Calculated properties

clean (0001) surface of ruthenium, reaction Ru(EtCp)(NC4H4) → Ru(EtCp)* + NC4H4* (Ru(EtCp)(NC4H4) = (ethylcyclopentadienyl)(pyrrolyl)ruthenium) at a full inhibitor layer of butanethiol (bound by BuSH → C4H9S* + ½ H2; 5.7 per nm²), 1.57 nm² cell, gas at 10 Pa by transition-state theory on rev-vdW-DF2//r2SCAN+rVV10 (remark: not checked against measurements; from a constrained structure, not a true saddle; the final products' energy is unknown; the inhibitors move aside, over an unknown barrier; with estimated vibrations) => base-10 logarithm of the per-site net rate in s⁻¹ at 150 °C, assuming no competing reactions -67.5, base-10 logarithm of the per-site net rate in s⁻¹ at 250 °C, assuming no competing reactions -54.8, base-10 logarithm of the per-site net rate in s⁻¹ at 350 °C, assuming no competing reactions -46.2
clean (110) surface of tungsten, reaction HfCp(NMe2)3 → Hf(C5H5)(NMe2)2* + NMe2* (HfCp(NMe2)3 = (cyclopentadienyl)tris(dimethylamido)hafnium) at a full inhibitor layer of methanethiol (bound by MeSH → CH3S* + ½ H2; 8.1 per nm²), less one molecule per cell,, 1.48 nm² cell, gas at 10 Pa by transition-state theory on optB88-vdW//r2SCAN+rVV10 (remark: not checked against measurements; from a constrained structure, not a true saddle; the final products' energy is unknown; the reference layer relaxed to a lower form; with estimated vibrations) => base-10 logarithm of the per-site net rate in s⁻¹ at 150 °C, assuming no competing reactions -56.5, base-10 logarithm of the per-site net rate in s⁻¹ at 250 °C, assuming no competing reactions -47.1, base-10 logarithm of the per-site net rate in s⁻¹ at 350 °C, assuming no competing reactions -40.6
amorphous Si$_3$N$_4$ with 4.3×10¹⁴ cm⁻² NH$_2$ and 4.3×10¹⁴ cm⁻² NH, reaction BuNH2 → C4H11N* (in which the surface's N-Si bond parts; BuNH2 = butylamine), 1.16 nm² cell, gas at 10 Pa by transition-state theory on rev-vdW-DF2//r2SCAN+rVV10 (remark: this method missed its lab check on sticking probabilities; its edge-sharing tetrahedra may be unusually reactive; one patch of a glass that a learned potential made; other bonds change too; the product can fall back, so it assumes a further step that takes 1 s; the slab has a lower form) => base-10 logarithm of the per-site net rate in s⁻¹ at 150 °C, assuming no competing reactions -4.1, base-10 logarithm of the per-site net rate in s⁻¹ at 250 °C, assuming no competing reactions -3.5, base-10 logarithm of the per-site net rate in s⁻¹ at 350 °C, assuming no competing reactions -4.3, base-10 logarithm of the per-site net rate in s⁻¹ at 450 °C, assuming no competing reactions -5.7
a-HfO$_2$ with a surface OH coverage of 6.7 per nm², reaction O-H* + HfCp(NMe2)3 → O-Hf(C5H5)(NMe2)2* + HNMe2 (HfCp(NMe2)3 = (cyclopentadienyl)tris(dimethylamido)hafnium) at a full inhibitor layer of methanethiol (bound by MeSH + OH* → CH3S* + H2O; 3.3 per nm²), 1.19 nm² cell, gas at 10 Pa by transition-state theory on ωB97M-V//r2SCAN+rVV10 (remark: not checked against measurements; a spectator ligand has slipped on or left its metal; one patch of a glass that a learned potential made; the top may be a constrained point on the way into the layer; with estimated vibrations) => base-10 logarithm of the per-site net rate in s⁻¹ at 150 °C, assuming no competing reactions -16.5, base-10 logarithm of the per-site net rate in s⁻¹ at 250 °C, assuming no competing reactions -14.8, base-10 logarithm of the per-site net rate in s⁻¹ at 350 °C, assuming no competing reactions -13.5
a-SiO$_2$ with a surface OH coverage of 4.1 per nm², reaction O-H* + SiMe2(tBu)(NMe2) → O-SiMe2(tBu)* + HNMe2 (SiMe2(tBu)(NMe2) = (tert-butyl)(dimethylamino)dimethylsilane), 1.45 nm² cell, gas at 10 Pa by transition-state theory on ωB97M-V//r2SCAN+rVV10 (remark: r2SCAN+rVV10 missed its lab check on sticking probabilities; a lower path may exist; one patch of a glass that a learned potential made; the slab has a lower form) => base-10 logarithm of the per-site net rate in s⁻¹ at 150 °C, assuming no competing reactions -0.9, base-10 logarithm of the per-site net rate in s⁻¹ at 250 °C, assuming no competing reactions -1.4, base-10 logarithm of the per-site net rate in s⁻¹ at 350 °C, assuming no competing reactions -1.7, base-10 logarithm of the per-site net rate in s⁻¹ at 450 °C, assuming no competing reactions -1.9
a-Al$_2$O$_3$ with a surface OH coverage of 7.2 per nm², reaction O-H* + Si3H8 → O-SiH2(SiH3)* + SiH4, 1.11 nm² cell, gas at 10 Pa by transition-state theory on rev-vdW-DF2//r2SCAN+rVV10 (remark: this method missed its lab check on sticking probabilities; a higher saddle may lie on the way; includes a surface proton's move; one patch of a glass that a learned potential made; other bonds change too; the slab has a lower form; with estimated vibrations) => base-10 logarithm of the per-site net rate in s⁻¹ at 150 °C, assuming no competing reactions -6.3, base-10 logarithm of the per-site net rate in s⁻¹ at 250 °C, assuming no competing reactions -5.4, base-10 logarithm of the per-site net rate in s⁻¹ at 350 °C, assuming no competing reactions -4.8, base-10 logarithm of the per-site net rate in s⁻¹ at 450 °C, assuming no competing reactions -4.3
a-Ta$_2$O$_5$ with a surface OH coverage of 4.7 per nm², reaction O-H* + MoCl5 → O-MoCl4* + HCl at a full inhibitor layer of butylphosphonic acid (bound by BuPO3H2 + OH* → PC4H10O3* + H2O; 4.7 per nm²), less one molecule per cell,, 1.27 nm² cell, gas at 10 Pa by transition-state theory on r2SCAN+rVV10 (remark: not checked against measurements; from a constrained structure, not a true saddle; one patch of a glass that a learned potential made; other bonds change too; the reference layer relaxed to a lower form; the separated products may be too high; the slab has a lower form; with estimated vibrations) => base-10 logarithm of the per-site net rate in s⁻¹ at 250 °C, assuming no competing reactions -12.5, base-10 logarithm of the per-site net rate in s⁻¹ at 400 °C, assuming no competing reactions -9.8, base-10 logarithm of the per-site net rate in s⁻¹ at 550 °C, assuming no competing reactions -8.1
silicon (100) surface, 2×1 dimer reconstruction, with one hydrogen atom on each dimer atom, reaction butanal → C4H8O(H)* (in which the surface's Si-H bond parts, with what it took from the surface in brackets), 1.18 nm² cell, gas at 10 Pa by transition-state theory on ωB97M-V//r2SCAN+rVV10 (remark: r2SCAN+rVV10 missed its lab check on sticking probabilities; with estimated vibrations) => base-10 logarithm of the per-site net rate in s⁻¹ at 150 °C, assuming no competing reactions -12.6, base-10 logarithm of the per-site net rate in s⁻¹ at 250 °C, assuming no competing reactions -10.3, base-10 logarithm of the per-site net rate in s⁻¹ at 350 °C, assuming no competing reactions -8.8, base-10 logarithm of the per-site net rate in s⁻¹ at 450 °C, assuming no competing reactions -7.6
clean (110) surface of molybdenum, reaction MoOF4 → MoOF3* + F* at a full inhibitor layer of bis(dimethylamino)dimethylsilane (bound by SiMe2(NMe2)2 → SiC6H17N2* + ½ H2; 2.0 per nm²), 1.54 nm² cell, gas at 10 Pa by transition-state theory on rev-vdW-DF2//r2SCAN+rVV10 (remark: not checked against measurements; its electronic state is in doubt; the inhibitors move aside, over an unknown barrier; the product can fall back, so it assumes a further step that takes 1 s; with estimated vibrations) => base-10 logarithm of the per-site net rate in s⁻¹ at 250 °C, assuming no competing reactions 1.7, base-10 logarithm of the per-site net rate in s⁻¹ at 400 °C, assuming no competing reactions 1.4, base-10 logarithm of the per-site net rate in s⁻¹ at 550 °C, assuming no competing reactions 1.1
monoclinic ZrO$_2$(-111), hydroxylated (4.5 bridging OH per nm²), reaction O-[C4H12NSi]* + Hf(NMe2)4 → O-Hf(NMe2)3* + [C4H12NSi]NMe2* (Hf(NMe2)4 = tetrakis(dimethylamido)hafnium) at a full inhibitor layer of bis(dimethylamino)dimethylsilane (bound by SiMe2(NMe2)2 + H* → SiC4H12N* + C2H7N; 2.3 per nm²), less one molecule per cell,, 1.33 nm² cell, gas at 10 Pa by transition-state theory on rev-vdW-DF2//r2SCAN+rVV10 (remark: not checked against measurements; an unconfirmed saddle; the product can fall back, so it assumes a further step that takes 1 s; with estimated vibrations) => base-10 logarithm of the per-site net rate in s⁻¹ at 150 °C, assuming no competing reactions -34.0, base-10 logarithm of the per-site net rate in s⁻¹ at 250 °C, assuming no competing reactions -29.1, base-10 logarithm of the per-site net rate in s⁻¹ at 350 °C, assuming no competing reactions -27.0
O-covered TiN(111) (1 ML O in the sites the next N layer would occupy), 1/3 of the O carrying H, reaction O-H* + Ru(chd)(CO)3 → O-Ru(CO)3(chd·H)* (Ru(chd)(CO)3 = tricarbonyl(1,3-cyclohexadiene)ruthenium), 0.93 nm² cell, gas at 10 Pa by transition-state theory on r2SCAN+rVV10 (remark: this method missed its lab check on sticking probabilities; with estimated vibrations) => base-10 logarithm of the per-site net rate in s⁻¹ at 150 °C, assuming no competing reactions -16.4, base-10 logarithm of the per-site net rate in s⁻¹ at 250 °C, assuming no competing reactions -13.2, base-10 logarithm of the per-site net rate in s⁻¹ at 350 °C, assuming no competing reactions -11.0, base-10 logarithm of the per-site net rate in s⁻¹ at 450 °C, assuming no competing reactions -9.5
2×1 reconstruction of the Si$_{0.5}$Ge$_{0.5}$ (100) surface terminated with one hydrogen per dimerized atom, reaction Si-H* + PH3 → Si-PH2* + H2, 1.22 nm² cell, gas at 10 Pa by transition-state theory on optB88-vdW//r2SCAN+rVV10 (remark: r2SCAN+rVV10 missed its lab check on sticking probabilities; one random arrangement of the alloy; with estimated vibrations) => base-10 logarithm of the per-site net rate in s⁻¹ at 150 °C, assuming no competing reactions -20.6, base-10 logarithm of the per-site net rate in s⁻¹ at 250 °C, assuming no competing reactions -16.4, base-10 logarithm of the per-site net rate in s⁻¹ at 350 °C, assuming no competing reactions -13.6, base-10 logarithm of the per-site net rate in s⁻¹ at 450 °C, assuming no competing reactions -11.5
clean (111) surface of copper, reaction Ru(EtCp)2 → C14H17Ru* + H* (by C-H scission; Ru(EtCp)2 = bis(ethylcyclopentadienyl)ruthenium) at a full inhibitor layer of 2,2,6,6-tetramethyl-3,5-heptanedione (enol) (bound by Hthd → C11H19O2* + ½ H2; 1.3 per nm²), less one molecule per cell,, 1.48 nm² cell, gas at 10 Pa by transition-state theory on r2SCAN+rVV10 (remark: not checked against measurements; an unconfirmed saddle; assumes that the H is carried off; no path to this product was searched; the inhibitors move aside, over an unknown barrier; with estimated vibrations) => base-10 logarithm of the per-site net rate in s⁻¹ at 150 °C, assuming no competing reactions -2.8, base-10 logarithm of the per-site net rate in s⁻¹ at 250 °C, assuming no competing reactions -2.4, base-10 logarithm of the per-site net rate in s⁻¹ at 350 °C, assuming no competing reactions -2.0